Calculated properties

Task: estimate the PBE result for a sheet of Sn2GeS5Se (remark: doubtful).
Answer: conduction band minimum below the vacuum level 5.47 eV

Q: What does PBE give for ordered Si₂.₂₅Ge₀.₇₅N₄ (P1) ((100)-plane biaxial strain: -1%) (remark: without LO-TO splitting)?
A: The highest phonon wavenumber at q = 0 (without LO–TO splitting) is 1009 cm-1.

Q: What does PW91 give for TiS₂ (Fm3̄m) (under 4 GPa)?
A: The density of states at the Fermi energy is 1.179 states/eV per atom and the mean Fermi speed is 2.312 10⁵ m/s.

Task: estimate the LDA (VWN) result for Al₂Cu (P4/mmm).
Answer: calculated electronic band gap 0.00 eV
Experimentally, Al2Cu (Al2Cu type, I4/mcm) has a band gap of 0 eV (a metal, no gap).